Calculations on orthorhombic EuTa$_{6}$O$_{16}$ in Amm2 with r2SCAN yield a mean atomic volume of 12.8 Å3/atom.